Calculated properties

| Formula | Space group | System | Method | Remark | Result |
|---|---|---|---|---|---|
| ordered Sr$_{0.5}$Ca$_{0.5}$Ga | - | (010)-oriented film, approximately 8 Å thick, indexed in the unit cell of the ordered structure | TM | - | DOS near E$_{F}$ (about ±0.2 eV) 0.629 states/eV per atom |
| U$_{2}$Ni$_{2}$In | P4/mbm, tetragonal | - | BEEF-vdW | - | DOS near E$_{F}$ (about ±0.2 eV) 2.195 states/eV per atom; spin polarization near the Fermi level 58.71 %; maximum site-projected spin moment 1.664 Bohr magnetons |
| BaCaSb | P4/nmm, tetragonal | (100)-oriented surface, 4.9 Å thick layer | vdW-DF3-opt1 | - | DOS near E$_{F}$ (about ±0.2 eV) 1.590 states/eV per atom |
| NaLiCuF$_{6}$ | P312, trigonal | (11-20)-oriented surface, 10.1 Å thick layer | r2SCAN meta-GGA | - | DOS near E$_{F}$ (about ±0.2 eV) 0.302 states/eV per atom; spin polarization near the Fermi level -2.37 %; maximum site-projected spin moment 1.012 Bohr magnetons |
| ZrSb | Cmcm, orthorhombic | (010)-oriented surface, 10.4 Å thick layer | mTASK | - | DOS near E$_{F}$ (about ±0.2 eV) 0.545 states/eV per atom |
| Y$_{4}$NbN$_{5}$ | I4, tetragonal | (110)-oriented surface, 15.8 Å thick layer | r2SCAN meta-GGA | - | DOS near E$_{F}$ (about ±0.2 eV) 0.340 states/eV per atom |
| Sr$_{2}$Ca$_{4}$La | P3m1, trigonal | (11-20)-oriented surface, 5.8 Å thick layer | WC | doubtful | DOS near E$_{F}$ (about ±0.2 eV) 1.052 states/eV per atom |
| TiNbV | P4/nmm | (110) surface, 4.5 Å film | HSE06 hybrid DFT | - | DOS near E$_{F}$ (about ±0.2 eV) 1.179 states/eV per atom |